Computed values

When α-Ga₂O₃ (R-3c) containing 2.6×10²¹ cm⁻³ substitutional Hf on Ga sites (6.25% site fraction) (periodic array of neutral dopants, at the undoped r2SCAN lattice, no spin-orbit coupling) is calculated with HSE06 on r2SCAN geometries (remark: not checked against measurements), the Ω_cell × rms electron–dopant matrix element Mkk′ for k and k′ 0.86 Å⁻¹ apart at 1.91 eV from the band edge is 21 eV Å³.
When zinc cluster containing 2 atoms, supported on molybdenum(110) (lowest form found, unreacted with the surface) is calculated with r2SCAN+rVV10 (remark: this method missed its lab check), the −E_form per atom of the adsorbed cluster, relative to isolated adatoms (positive = stable) is 0.11 eV, the E_(N−1) + E1 − EN (adsorbed clusters and isolated adatom) is 0.22 eV, the energy per atom relative to the bulk metal is -0.33 eV and the per-atom atomization energy of the supported cluster, to free atoms and the bare surface is 2.02 eV.
When an F atom (in F3Ti; bonded to Ti; one of 3 alike) of the adsorbed product of the step N-H* + TiF4 → N-TiF3* + HF on fully NH-covered TiN(111), with NH on the N sites that continue the bulk lattice (coverage 1.08 per nm²) is calculated with r2SCAN ΔSCF on r2SCAN+rVV10 geometries (remark: its lab check passed, but had no case like this; an idealized termination; the product may have lower forms), the F 1s core-level binding energy relative to EF (calibrated against one experimental peak) is 685.38 eV.
When the third intermediate in the aqueous cleavage of the Si-O bond of Si(NH2)3-OSiH3 (a cluster model of silicon oxynitride) by HF2⁻ with NH4⁺ (3 further explicit waters, etchant at 1 mol/L, its parts already together, associative path; at this point: adduct) is calculated with B3LYP-D4/C-PCM, the d(Si–O) for the bond to the leaving group is 1.750 Å, the silicon–fluorine distance in the new bond is 1.746 Å and the bond angle between the newly attached and departing groups is 89 °.
We ran r²SCAN on a C substitutional on Si (C(Si)) in zircon-type ZrSiO₄ and found that its C–O nearest-neighbour bond length for charge +2 is 1.25 Å, its distance of the C atom from the lattice site, charge +2 is 0.53 Å, its C–O nearest-neighbour bond length for charge +1 is 1.28 Å and its distance of the C atom from the lattice site, charge +1 is 0.61 Å.
We ran LDA on r2SCAN+rVV10 geometries on a zero-bias junction of FE Hf₀.₅Zr₀.₅O₂(001) (Pca2_1) with Ti-terminated TiN(111) on both sides (8 cation planes thick, ordered alloy, rock-salt TiN strained to fit the film, abrupt single-domain model, polarization counted from cubic fluorite, with 1/2 O added and 1/2 H added for each outermost cation at its top interface, polarized away from the top interface) (remark: the same calculation in HSE06 missed its lab check; the film became distorted at an interface) and found that its Schottky barrier for electrons ΦBn (P away from the contact) is 0.65 eV, its electron Schottky barrier height with polarization pointing toward the interface is 0.27 eV, its hole Schottky barrier height with polarization pointing away from the interface is 3.31 eV and its p-type Schottky barrier with polarisation pointing towards the interface is 3.69 eV.
We ran HSE on a Si substitutional on Ga paired with a Mg substitutional on Ga (Si(Ga)–Mg(Ga)) in β-Ga₂O₃ (charge +1, spin 1/2, on the Ga site with 4 O at a mean 1.84 Å and the Ga site with 6 O at a mean 2.00 Å, about C1 symmetry, nucleus: Ga with 4 O at 1.82 to 1.86 Å, 3.27 Å from the atom with the most spin) and found that its e²qQ/h for ⁶⁹Ga is -23.4 MHz, its asymmetry parameter η is 0.89, its Voronoi spin population of the atom is -0.001 electrons and its spin-up minus spin-down p occupation in the atom's PAW sphere is -0.001 electrons.
We ran PBE0-D3(BJ)/SMD//B3LYP-D4 on the Si-Si bond scission of the silicon model cluster SiH₃-SiH₃ by F⁻ in water (1 further explicit water, etchant at 1 mol/L, associative path) (remark: this method missed its lab check; the change with temperature is unreliable; rough, as its top isn't a saddle; with so few waters the barrier may be far off) and found that its log10 k (Eyring, per bond, k in s⁻¹, 80 °C, 1 M etchant) is 3.4.
We ran r2SCAN+rVV10 on a gain peak (mostly the O-H stretch of OH bonded to Si; the higher in wavenumber of 2 such) in the infrared difference spectrum (after less before, reacting groups only, field normal to the surface, 20 cm-1 line width) of the step O-HfCl3* + Me2NNH2 → O-HfCl2(NHNMe2)* + HCl (earlier: HfCl4 binds at O-H and loses Cl as HCl) on hydroxylated α-cristobalite SiO₂(101) (single silanols, 4.9 OH/nm²) (1.6 nm² cell) (remark: such values missed their lab check in r2SCAN+rVV10; the product may have lower forms) and found that its harmonic vibrational frequency is 3847 1/cm.
We ran r2SCAN+rVV10 on a shorted capacitor of wurtzite ZnO (0001) between Ta-ended TaC(111) electrodes (8 cation planes thick, rock-salt TaC strained to fit the film, single domain) (remark: not checked against measurements; an interface reacted; sensitive to the k-mesh; carriers spilled into the film in r2SCAN+rVV10, so barriers and fields reflect a pinned band edge, not the interface) and found that its E⊥ in the film (normal to the film plane, negative if opposing P) is 6.0 MV/cm.
We ran r²SCAN on the H-O pair (interstitial H and interstitial O) in Nb (Im-3m) (108-site supercell, 3.27 Å apart, sharing 1 host neighbour, H beside 4 Nb, O beside 6 Nb) (remark: not checked against measurements) and found that its E_bind (> 0 attractive, < 0 repulsive) is -0.150 eV.
We ran r2SCAN+rVV10 on a Hf atom (bonded to 4 N, and to F of the surface) of intact adsorbed Hf(NEtMe)4 on fluorinated (1̄11) surface of monoclinic HfO₂ with 18.3 F atoms per nm² (coverage 0.76 per nm²) (remark: the surface is metastable, as it has a lower form; a bond of the surface opens) and found that its shortest Hf–N bond length is 2.00 Å, its longest Hf–N bond is 2.38 Å, its distance from adsorbate Hf to the bonded surface F atom is 2.38 Å and its z − z(top heavy atom of the adsorbate-free surface) is 2.8 Å.
When a P substitutional on Si paired with a P substitutional on Si (P(Si)–P(Si)) in Si₂N₂O (Cmc2₁, no. 36) (charge -1, spin 1/2, about C1 symmetry, nucleus: O with 1 P at 1.62 Å and 1 Si at 1.64 Å, 1.62 Å from the atom with the most spin) is calculated with r2SCAN on HSE06 geometries (remark: this charge is never the stable one; in a test radical the isotropic part was over 25% off the all-electron value), the Fermi contact hyperfine coupling a_iso of ¹⁷O is -23.0 MHz and the electron–nuclear dipolar coupling constant T for ¹⁷O (A∥ = A_iso + 2T) is -14.0 MHz.
We ran r²SCAN on oxygen interstitial (O_i) in amorphous In-Ga oxide with In:Ga = 1:1 (at a site where it rests at charge 0 as a peroxide ion, with O bonded to Ga at 1.94 Å, In at 2.27 Å, and O bonded to Ga at 1.89 Å, Ga at 2.07 Å) (remark: a learned potential made the glass; not checked against measurements, and a related check on crystals missed; the RPA puts such levels lower in energy; one site in one model) and found that its (0/2-) transition level below the conduction band is 0.49 eV.
When wurtzite-type ZnO containing Ce at 2.08% of cation sites and charge-balancing cation vacancies at 2.08% of cation sites (stress-free, one quasi-random Zn46CeO48 cell, lowest unconstrained path found for polarization reversal in 48 formula units) is calculated with GGA-PBEsol (remark: not checked against measurements), the activation barrier for ferroelectric switching is 52.9 meV per formula unit.
When H loss from adsorbed Si₃H₈ to give SiH₃SiHSiH₃* and H* on the Co/Si termination of CoSi(100) after preadsorption of 3.4 CO/nm² (1.17 nm² cell) is calculated with rev-vdW-DF2 (remark: this method missed its lab check on clean surfaces' barriers; the barrier may be too low, as DFT didn't follow the whole path), the saddle-point energy with respect to the gaseous reactant is -2.28 eV.
When a superlattice of alternating (111) layers of perovskite BaTiO₃ and BaSnO₃ (3 and 1 cation planes in turn, stress-free, space group C2) is calculated with r2SCAN+rVV10 (remark: not checked against measurements), the Ti effective coordination number is 5.7, the maximum displacement d_max of Ti from its ideal site is 0.12 Å, the ⟨Sn–X⟩ bond length is 2.067 Å, the minimum Sn bond distance d_min is 2.052 Å, the Sn effective coordination number is 6 and the maximum displacement d_max of Sn from its ideal site is 0.05 Å.
When the gas-phase dissociative ionization e⁻ + SbH2(NHtBu) → SbH2 + NHtBu⁺ (rearranged) + 2 e⁻ is calculated with CCSD(T)//ωB97X-D3(BJ) (remark: not checked against measurements), the thermochemical reaction threshold ΔE(0 K) is 7.40 eV.
When the O vacancy paired with an Al substitutional on Ge (V(O)–Al(Ge)) in α-quartz GeO₂ (P3₁21, no. 152) (charge 0, spin 1/2, about C1 symmetry, nucleus: O with 2 Ge at 1.73 to 1.77 Å, 1.77 Å from the atom with the most spin) is calculated with PBEsol on HSE06 geometries, the Fermi contact hyperfine coupling a_iso of ¹⁷O is -104 MHz, the electron–nuclear dipolar coupling constant T for ¹⁷O (A∥ = A_iso + 2T) is -12.6 MHz, the CQ(¹⁷O) is -7.79 MHz and the Voronoi spin population of the atom is 0.088 electrons.
We ran rev-vdW-DF2 on the H₂/RhAl(110) adsorption system (Al/Rh-terminated, 15.8 Al/nm² preadsorbed) (1.01 nm² cell) (remark: this method missed its lab check on clean surfaces; it may split as it lands; it binds differently on the clean surface) and found that its change in adsorbate binding energy from the clean surface (positive = weakened, negative = strengthened) is 0.47 eV.
We ran RPBE on r2SCAN geometries on the recoil ejection of Cl from the surface of clean Al(110) + 2.2 Cl/nm² (kick along the outward normal to the Cl atom, which has 1 Cl-Al bond to the surface and is outermost, 0.90 nm² cell at 0 K) (remark: the same calculation in r2SCAN missed its lab check on differences between elements' cohesive energies) and found that its vertical dissociation energy for removing a neutral chlorine atom at fixed geometry is 3.50 eV.
We ran BEEF-vdW + harmonic transition-state theory on rescaled rev-vdW-DF2 geometries and vibrations on H diffusion into the Pt(111) surface (the most weakly bound atom of an adsorbed layer of 10.6 H atoms/nm² (5 per cell), with the others left on the surface, from its most stable site on the surface to that up to 2.15 Å deep, no tunneling) (remark: not checked against measurements) and found that its rate constant at 200 °C expressed as log₁₀(k/s⁻¹) is 4.7, its rate constant at 300 °C expressed as log₁₀(k/s⁻¹) is 6.1 and its rate constant at 400 °C expressed as log₁₀(k/s⁻¹) is 7.2.
When the band of the symmetric Si-C stretch of CH3 bonded to Si (one mode per cell) at the reacting site before the step O-SiMe3* + ZnEt2 → O-ZnEt* + SiMe3Et (earlier: SiMe3(NMe2) binds at O-H and loses NMe2 as HNMe2) on hydroxylated α-Al₂O₃(0001) slab bearing 15.3 bridging OH per square nanometer of surface (1.4 nm² cell) is calculated with r2SCAN+rVV10, the mean bond distance of the stretching bonds is 1.882 Å, the longitudinal interatomic force constant (Cartesian IFC) of the bond is 13.8 eV/Å² and the proportion of the band due to the named motion is 65 %.
We ran optB86b-vdW on r2SCAN geometries on a Cr substitutional on Mo (Cr(Mo)) in Mo₃Si (Pm3̄n, no. 223) (remark: not checked against measurements) and found that its heat of solution of chromium (references: bulk Cr and bulk Mo) is 0.23 eV.
When the metal atom (of those within 4 Å) whose 1s level changes most at an O vacancy (charge +2) in amorphous oxide with a metal composition of In:Ga:Zn = 1:2:1 is calculated with LAK ΔSCF on r2SCAN geometries (remark: not checked against measurements; a learned potential made the glass; some sites include a lasting rearrangement of the glass), the Zn 2p ΔBE spread (1σ over the 12 selected sites that are Zn) is 0.35 eV.
When gaseous Rh(NH2)(OAc)2 (name: bis(acetato)(amido)rhodium) is calculated with G0W0@ωB97X-D3(BJ)//ωB97X-D3(BJ) (remark: not checked against measurements), the IE of occupied level 19, numbered from the top with degenerate levels merged is 30.0 eV and the IE of occupied level 20, numbered from the top with degenerate levels merged is 33.2 eV.
We ran HSE on a Ti substitutional on Hf (Ti(Hf)) in hafnon (HfSiO₄) (charge +1, spin 1/2, about C1 symmetry, nucleus: O with 1 Si at 1.61 Å and 2 Hf at 2.11 to 2.26 Å, 2.62 Å from the atom with the most spin) and found that its smallest-magnitude principal value of the ¹⁷O hyperfine tensor is 4.12 MHz, its intermediate-magnitude principal value of the ¹⁷O hyperfine tensor is 4.23 MHz, its principal component of A(¹⁷O) with the largest absolute value is -13.2 MHz and its core-polarisation term of the isotropic ¹⁷O HFCC is 4.64 MHz.
We ran r2SCAN molecular dynamics on the recoil ejection of Ge from the surface of bare Ge(111), with adatoms and rest atoms (2×2) (kick along the outward normal to the Ge atom, which has 4 Ge-Ge bonds to the surface and is outermost, 1.66 nm² cell at 0 K, one trajectory after a recoil of 5.939 eV) and found that its upward displacement of the Ge atom at 14.58 fs is 0.56 Å, its upward displacement of the Ge atom at 27.55 fs is 1.01 Å, its upward displacement of the Ge atom at 46.01 fs is 1.54 Å, its upward displacement of the Ge atom at 69.19 fs is 2.07 Å, its upward displacement of the Ge atom at 93.47 fs is 2.51 Å and its upward displacement of the Ge atom at 128.84 fs is 3.01 Å.
We ran r2SCAN+rVV10 on the reaction Ge-Se + HCl → Ge-Cl + H-Se of one molecule with one Ge-Se bond in GeSe (amorphous) (at one 2.43 Å bond picked as typical, with the attacked Ge bonded to 2 Se and 1 Ge, and the leaving Se to 2 Ge at an angle of 104° to the bond, with the molecule beside it, before it reacts) (remark: a learned potential made the glass) and found that its distance of the departing selenium atom from the attacked germanium atom is 2.43 Å, its r(Ge_attacked–Cl_molecule) is 5.03 Å, its distance d(Cl–H) between the molecule's Cl and the H being transferred is 1.34 Å and its distance between the leaving Se and the transferred H is 4.91 Å.
We ran HSE on a near-interface Si vacancy bearing 3 H atoms in the Si₂N₂O/Si(001) stack (3.5 Å into the Si from interface 1) (remark: one site in one model) and found that its spin-only total magnetic moment of the supercell, charge state 0 is 1 μ_B and its largest local magnetic moment by Hirshfeld analysis, on Si, charge state 0 is 0.52 μ_B.
When an ordered monolayer of the alcohol C18H38O (R-OH → RO* + H*, R = octadecyl, H* on a surface anion) on pristine (110) surface of rutile TiO₂ (3.49 molecules per nm², 2 per cell) is calculated with r2SCAN+rVV10 on rev-vdW-DF2 geometries (remark: this kind of calculation missed its lab check; sensitive to the slab's thickness; such changes were mostly too negative; protons moved, so the layer isn't quite the equation's product), the vacuum level shift ΔE_vac on coating, excluding band bending is -1.69 eV.
When an O atom (in CH3O; bonded to C, and to 3 Ta of the surface) of reacted MeOH (split into CH3O (on Ta) and H (on Ta)) on bare θ-TaN(0001), ending in Ta (coverage 1.12 per nm²) is calculated with RPBE ΔSCF on r2SCAN+rVV10 geometries (remark: its lab check passed, but had no case like this; the surface is metastable, as it has a lower form; other products may be lower), the O 1s core-level binding energy relative to EF (calibrated against one experimental peak) is 532.68 eV.